{"compound": "ordered Ir3Sn0.5Ge0.5", "space_group": "P4/nbm, No. 125", "method": "MS1", "calculated band gap E_g [eV]": 0.00}
{"compound": "HfTiMoPd", "space_group": "P4mm", "system": "+1.2% biaxial strain in the (001) plane", "method": "PET-OMat-S (machine-learned potential)", "cell volume per atom [Å³ per atom]": 17.3}
{"compound": "C4H10NO5Re", "space_group": "Pca21, No. 29", "system": "at 2 GPa", "method": "HSEsol+SOC", "remark": "doubtful", "electron effective mass m* [m0]": 6.67}
{"compound": "Pt2Hf2VS10", "space_group": "P-3m1, No. 164", "method": "rev-vdW-DF2", "cell volume per atom [Å³ per atom]": 19.7}
{"compound": "V5Ge", "space_group": "Cmmm, No. 65", "system": "+0.75% biaxial strain in the (100) plane", "method": "DFT (r2SCAN)", "a-axis lattice constant [Å]": 4.100, "cell parameter along the b axis [Å]": 12.41, "lattice constant c [Å]": 3.170, "density ρ [g/cc]": 6.739, "average nearest-neighbor distance [Å]": 2.570, "shortest V–neighbor distance in the first coordination shell [Å]": 2.547}
{"compound": "Bi3Hg4K", "space_group": "P4/mmm, No. 123", "method": "PET-OMat-S (machine-learned potential)", "remark": "without LO-TO splitting", "highest Γ-point phonon frequency [cm⁻¹]": 106}
{"compound": "ZnHgCd4Te6", "space_group": "P3m1, No. 156", "system": "+1% uniaxial strain along [0001]", "method": "DFT (r2SCAN)", "calculated band gap E_g [eV]": 0.64}
{"compound": "SnCaSeO6", "space_group": "P312, No. 149", "method": "DFT (r2SCAN)", "density ρ [g/cc]": 4.858, "average nearest-neighbor distance [Å]": 1.906, "a-axis lattice constant [Å]": 5.129, "lattice constant c [Å]": 5.008, "avg. NN distance at the Sn site (6 neighbors) [Å]": 2.059}
{"compound": "NbCo6Cu5", "space_group": "Cmmm", "method": "DFT-PBEsol", "ΔE_f [eV/atom]": 0.13}
{"compound": "CdIn6Eu2", "space_group": "P-3m1, No. 164", "method": "DFT (r2SCAN)", "cell volume per atom [Å³ per atom]": 26.8}
{"compound": "silver bismuth telluride", "space_group": "P4/mmm, No. 123", "method": "MS0", "ΔE_f [eV/atom]": -0.04}
{"compound": "cadmium telluride", "space_group": "R3m, No. 160", "method": "DFT (r2SCAN)", "isotropic shear modulus μ (Hill approximation) [GPa]": 13.84, "Hill Young's modulus E_H [GPa]": 37.24, "elastic stiffness constant C11 [GPa]": 60.05, "elastic stiffness constant C12 [GPa]": 32.86, "elastic stiffness constant C13 [GPa]": 26.82, "observed": "CdTe (F-43m): shear modulus = 14.2 GPa, Young's modulus = 38.4 GPa"}
{"compound": "RbFeGaF6", "space_group": "P312", "method": "MACE-MPA-0 (machine-learned potential)", "bulk modulus B_0 [GPa]": 31}
{"compound": "GaCo2Ge", "space_group": "Fm-3m, No. 225", "method": "BEEF-vdW", "θ_D^el [K]": 343.2}
{"compound": "BiSc8SbTe6", "space_group": "Fmm2, No. 42", "method": "HISS", "density of electronic states g(E) within roughly 0.4 eV on either side of the Fermi level [states/eV per atom]": 0.395}
{"compound": "Sn2Pb3SSe4", "space_group": "R3m, No. 160", "system": "-4.5% biaxial strain in the (0001) plane", "method": "DFT (r2SCAN)", "a-axis lattice constant [Å]": 4.102, "lattice constant c [Å]": 55.08, "density ρ [g/cc]": 7.493, "average nearest-neighbor distance [Å]": 2.972, "shortest Se–neighbor distance in the first coordination shell [Å]": 2.962, "longest Se–neighbour distance in the first coordination sphere [Å]": 3.053}
{"compound": "CrCo2", "space_group": "Cm", "method": "DFT-PBEsol", "density ρ [g/cc]": 9.148, "average nearest-neighbor distance [Å]": 2.417, "a-axis lattice constant [Å]": 8.971, "cell parameter along the b axis [Å]": 2.447, "lattice constant c [Å]": 5.797, "angle β between the conventional lattice vectors a and c [°]": 104.3}
{"compound": "Al4P3Bi", "space_group": "I-42m", "system": "on the lattice of Ga4P3Bi", "method": "DFT (r2SCAN)", "isotropic shear modulus μ (Hill approximation) [GPa]": 44.50, "Hill Young's modulus E_H [GPa]": 112.4, "elastic stiffness constant C11 [GPa]": 119.9, "elastic stiffness constant C12 [GPa]": 58.65, "elastic stiffness constant C13 [GPa]": 58.98}
{"compound": "LiAg2F4", "space_group": "Fd-3m", "method": "DFT-PBEsol", "ΔE_f [eV/atom]": -1.48}
{"compound": "KHg2F5", "space_group": "Immm", "method": "DFT (r2SCAN)", "calculated direct gap E_g,dir [eV]": 2.426}
{"compound": "Al2Mo2Ti", "space_group": "P4/mbm, No. 127", "system": "-1.2% biaxial strain in the (110) plane", "method": "DFT (r2SCAN)", "density of electronic states g(E) within roughly 0.2 eV on either side of the Fermi level [states/eV per atom]": 0.323, "E(ε) − E(0) [meV per atom]": 5.314, "mean in-plane stress σ_∥ (positive = tensile) [GPa]": -4.667}
{"compound": "arsenic trichloride", "space_group": "P21/c, No. 14", "system": "at 8 GPa", "method": "rev-vdW-DF2", "calculated band gap E_g [eV]": 2.67}
{"compound": "RhMn", "space_group": "Pm-3m, No. 221", "system": "spins 120° spiral", "method": "hybrid DFT (HSE06)", "calculated band gap E_g [eV]": 0.00}
{"compound": "CuLi3Cl6", "space_group": "R3, No. 146", "method": "DFT (r2SCAN)", "cell volume per atom [Å³ per atom]": 18.8}